Calculations on an O atom (bonded to 4 In; 3.40 Å from the defect) at an O vacancy holding one H (charge -1; as H on metal; the missing O was bonded to 4 In; nearest metals In at 2.1 Å, In at 2.2 Å, In at 2.3 Å, In at 2.4 Å and Ga at 2.7 Å) in In-Ga-O in the amorphous phase (In:Ga at. ratio 2:1) with HSE06 on r2SCAN geometries (remark: such values missed their lab check; a learned potential made the glass; it may ionize in a larger cell; metals trap two of the electrons, and in HSE06 such forms are almost never as stable as charge +1) yield a ¹⁷O quadrupolar coupling constant C_Q of 2.34 MHz.
Calculations on an O atom (bonded to 2 In and 1 Zn; 3.90 Å from the defect) at interstitial H (charge -1; as a hydroxyl; nearest metals Zn at 2.5 Å, In at 2.5 Å, Zn at 2.6 Å, In at 2.7 Å and Zn at 2.7 Å) in In-Zn-O in the amorphous phase (In:Zn at. ratio 1:3) with r2SCAN meta-GGA (remark: such values missed their lab check; a learned potential made the glass; it may ionize in a larger cell; metals trap two of the electrons, and in HSE06 such forms are almost never as stable as charge +1) yield a ¹⁷O quadrupolar coupling constant C_Q of -2.82 MHz and an electric-field-gradient (EFG) asymmetry η of 0.58.